Q: What does r2SCAN+rVV10 give for WMoSe4 in P-6m2 ((0001)-plane biaxial strain: +3.6%, cell clamped out of plane)?
A: The energy relative to the unstrained cell is 37.55 meV/atom and the mean in-plane stress, positive in tension is 7.525 GPa.

Task: estimate the PBEsol result for InGaAlN3 in P3m1 (+3.6% uniaxial deformation along [0001], cell otherwise fixed).
Answer: energy relative to the unstrained cell 16.05 meV/atom and uniaxial stress, positive in tension 11.55 GPa